Simulation summary

## SiH2OH* on Mo(110)
rev-vdW-DF2 results
remark: some starts fell apart, so it may be short-lived
net atoms-in-molecules (AIM) charge of the adsorbate: -0.49 e
change in work function due to adsorption of one adsorbate per 1.12 nm²: -0.09 eV
wavenumber of the stiffest harmonic adsorbate mode: 3721 1/cm

## AlHF adspecies on the Al termination of Al3Ti(110)
rev-vdW-DF2 results
net atoms-in-molecules (AIM) charge of the adsorbate: -0.59 e
change in work function due to adsorption of one adsorbate per 1.4 nm²: 0.20 eV
wavenumber of the stiffest harmonic adsorbate mode: 1836 1/cm

## AlCl3 adsorbed on the clean adatom–rest-atom reconstructed Ge(111)-(2×2) surface, adsorbed without dissociation, 0.60/nm²
r²SCAN+rVV10 results
net QTAIM charge of the adsorbate: -0.14 e
vacuum energy level shift on adsorption: 0.86 eV

## C2H2 on unpassivated, bare Ru(0001), adsorbed without dissociation, 0.99/nm²
r²SCAN+rVV10 results
remark: some Bader basins are ill defined
net QTAIM charge of the adsorbate: -0.71 e

## benzotriazole adsorbed on hydroxylated anatase TiO2(001), with 4.7 terminal OH per nm², coverage 0.78 per nm², intact
r²SCAN+rVV10 results
remark: the real surface's reconstruction is left out
net QTAIM charge of the adsorbate: 0.09 e
vacuum energy level shift on adsorption: -0.77 eV

## Ti(OEt)4 adsorbed on bare C54-TiSi2(001), coverage 0.64 per nm², intact
r²SCAN+rVV10 results
remark: the thin slab distorts; the surface is metastable, as it has a lower form
net QTAIM charge of the adsorbate: -0.56 e
adsorbate-induced work-function shift, Δφ: -0.49 eV

## Ta(HF)NF4_ad on N-term. ε-TaN(10-11)
rev-vdW-DF2 results
remark: some starts fell apart, so it may be short-lived
net atoms-in-molecules (AIM) charge of the adsorbate: -1.30 e
change in work function due to adsorption of one adsorbate per 1.12 nm²: 0.25 eV
wavenumber of the stiffest harmonic adsorbate mode: 3762 1/cm

## Si(OEt)4 adsorbed on bare W(110), adsorbed without dissociation, 0.88/nm²
r²SCAN+rVV10 results
remark: partly dissociated, with a bond stretched by over 18%; at best metastable, as a reacted form is lower in r2SCAN+rVV10
net QTAIM charge of the adsorbate: -0.99 e
adsorbate-induced work-function shift, Δφ: -1.62 eV

## atomic N adsorbed on amorphous SiO2 with 4.1 F per nm², θ = 0.69 nm⁻²
r²SCAN+rVV10 results
remark: distant slab atoms move, so it may depend on the cell's size; one small patch, and a learned potential made the glass; the surface is metastable, as it has a lower form; a bond of the surface opens
net QTAIM charge of the adsorbate: -0.64 e
vacuum energy level shift on adsorption: 0.06 eV
magnitude of the net Hirshfeld spin moment on the adsorbate: 0.69 μ_B

## (1,5-cyclooctadiene)(ethylcyclopentadienyl)iridium adsorbed on hydroxylated α-Al2O3(0001), with 15.3 bridging OH per nm², adsorbed without dissociation, 0.73/nm²
r²SCAN+rVV10 results
net QTAIM charge of the adsorbate: 0.01 e
vacuum energy level shift on adsorption: 0.50 eV

## SiClI adsorbed on Si-terminated CoSi2(111)
rev-vdW-DF2 results
net atoms-in-molecules (AIM) charge of the adsorbate: 0.01 e
change in work function due to adsorption of one adsorbate per 1.12 nm²: -0.01 eV
wavenumber of the stiffest harmonic adsorbate mode: 506 1/cm

## adsorbed Ti(HCl)(NH2)Cl3 on N/Ti-terminated TiN(100)
rev-vdW-DF2 results
net atoms-in-molecules (AIM) charge of the adsorbate: -0.82 e
change in work function due to adsorption of one adsorbate per 1.07 nm²: 0.56 eV
wavenumber of the stiffest harmonic adsorbate mode: 3447 1/cm

## adsorbed CH3CHCH on the Mo–Si-terminated t-MoSi2(110) surface (t = tetragonal)
rev-vdW-DF2 results
net atoms-in-molecules (AIM) charge of the adsorbate: -0.99 e
change in work function due to adsorption of one adsorbate per 1.25 nm²: -0.17 eV
wavenumber of the stiffest harmonic adsorbate mode: 3008 1/cm

## acetylacetone (enol) adsorbed on β-Si3N4(0001) with 6.0 OH and 6.0 NH per nm², adsorbed without dissociation, 0.67/nm²
r²SCAN+rVV10 results
remark: the surface is metastable, as it has a lower form
net QTAIM charge of the adsorbate: 0.05 e
vacuum energy level shift on adsorption: -0.84 eV

## RhO(CH2CHCHCH2)* on Rh(111)
rev-vdW-DF2 results
net atoms-in-molecules (AIM) charge of the adsorbate: -0.59 e
change in work function due to adsorption of one adsorbate per 1.01 nm²: -0.87 eV
wavenumber of the stiffest harmonic adsorbate mode: 3075 1/cm

## CF on unpassivated, bare Cu(111), adsorbed without dissociation, 1.14/nm²
r²SCAN+rVV10 results
net QTAIM charge of the adsorbate: -0.50 e
adsorbate-induced work-function shift, Δφ: 0.07 eV
magnitude of the net Hirshfeld spin moment on the adsorbate: 0.00 μ_B